reaction AlH(Cp)* → Al(Cp)* + H* on Al/Cu-terminated θ-CuAl2(101) by r2SCAN+rVV10//rev-vdW-DF2 (remark: the same calculation in rev-vdW-DF2 missed its lab check; no saddle, as the path falls straight to the products) → barrier along the proposed path, relative to the adsorbed reactant 0.04 eV
reaction Zr(N(CH3)2)2* → Zr(N(CH3)2)* + N(CH3)2* on Al-terminated D023-ZrAl3(110) by r2SCAN+rVV10//rev-vdW-DF2 (remark: the same calculation in rev-vdW-DF2 missed its lab check; a much lower path may exist; no saddle was found on the path) → barrier along the proposed path, relative to the adsorbed reactant 1.13 eV
reaction MoO2(acac)2* → MoO(acac)2* + O* on Mo(110) precovered with 5.7 CH3 per nm², 1.75 nm² cell, acac: acetylacetonate by r2SCAN+rVV10//rev-vdW-DF2 (remark: the same calculation in rev-vdW-DF2 missed its lab check on clean surfaces' barriers; no saddle, and the path may rise further) → barrier along the proposed path, relative to the adsorbed reactant 0.26 eV, peak energy of the proposed reaction pathway with respect to the gaseous reactant -4.08 eV
the reaction SiH3CH3* → SiH2CH3* + H* on Si-terminated TaSi2(10-12) precovered with 6.5 I per nm², 1.53 nm² cell by rev-vdW-DF2 (remark: this method missed its lab check on clean surfaces' barriers; the surface itself rearranges; an adsorbed state may be short-lived; the barrier may be far too high, as the path may not begin at the reactant's lowest pose; the layer rearranges into a higher form than its reference, and a lower one may exist; the search may have missed a lower arrangement of the layer; the barrier may be far too high, as the top wasn't joined to the reactant; getting through the layer probably has a higher barrier; no saddle, as the path falls straight to the products) → barrier along the proposed path, relative to the adsorbed reactant 1.15 eV
the reaction SiI4* → SiI3* + I* on Si/Ti-terminated Ti5Si3(0001) by r2SCAN+rVV10//rev-vdW-DF2 (remark: the same calculation in rev-vdW-DF2 missed its lab check; run without spin, with rev-vdW-DF2's change with spin added; the program warned about an electronic state; an earlier saddle may be higher; it probably has a faster way to split; no saddle, and the path may rise further) → barrier along the proposed path, relative to the adsorbed reactant 0.01 eV, peak energy of the proposed reaction pathway with respect to the gaseous reactant -2.17 eV
Al(CH<sub>3</sub>CH(CH<sub>2</sub>)CH<sub>3</sub>)2(EtCp)* → Al(CH<sub>3</sub>CH(CH<sub>2</sub>)CH<sub>3</sub>)2* + (EtCp)* step on Al-terminated RuAl(100) by rev-vdW-DF2 (remark: this method missed its lab check; an adsorbate's ring lies on the surface, and has nearly left its metal; no saddle, and the path may rise further; the top lies below the separated reactants or products) → barrier along the proposed path, relative to the adsorbed reactant 0.05 eV
loss of one H atom from adsorbed BH<sub>2</sub>F to the Rh(100) surface, leaving BHF* and H* by rev-vdW-DF2 (remark: this method missed its lab check; no saddle, as the path falls straight to the products; further bonds break past the saddle) → barrier along the proposed path, relative to the adsorbed reactant 0.00 eV, peak energy of the proposed reaction pathway with respect to the gaseous reactant -0.10 eV
the reaction WF6* → WF5* + F* on Si-terminated tetragonal WSi2(112) precovered with 14.5 F per nm², 1.24 nm² cell by rev-vdW-DF2 (remark: this method missed its lab check on clean surfaces' barriers; the surface itself rearranges; the layer rearranges into a lower form than its reference; the barrier may be too high, as the path starts above the reactants' lowest state; counts from the reactant's rearranged layer; the top may be too high, as its layer is in a higher form than the reactant's; may include a further rebuilding of the surface; no saddle, and the path may rise further) → barrier along the proposed path, relative to the adsorbed reactant 1.33 eV
reaction Hf(MeCp)2(NH3)* → Hf(MeCp)2* + NH3* on Hf/N-terminated HfN(100) by optB88-vdW//rev-vdW-DF2 (remark: the same calculation in rev-vdW-DF2 missed its lab check; no saddle, as the path falls straight to the products) → barrier along the proposed path, relative to the adsorbed reactant 0.09 eV
reaction Ni(acac)2* → Ni(acac)* + acac* on Ni/Si-terminated NiSi(111) precovered with 3.9 I per nm², 1.54 nm² cell, acac: acetylacetonate by optB88-vdW//rev-vdW-DF2 (remark: the same calculation in rev-vdW-DF2 missed its lab check on clean surfaces' barriers; no saddle, and the path may rise further; DFT didn't follow the whole path) → barrier along the proposed path, relative to the adsorbed reactant 0.25 eV, peak energy of the proposed reaction pathway with respect to the gaseous reactant -1.96 eV
elementary step *SiClOCH(CH<sub>3</sub>)<sub>2</sub> → *SiOCH(CH<sub>3</sub>)<sub>2</sub> + *Cl on the Si/Ti-terminated (131) facet of TiSi<sub>2</sub> (C54 structure, a < b < c) by optB88-vdW//rev-vdW-DF2 (remark: the same calculation in rev-vdW-DF2 missed its lab check; no saddle, and the path may rise further) → barrier along the proposed path, relative to the adsorbed reactant 0.02 eV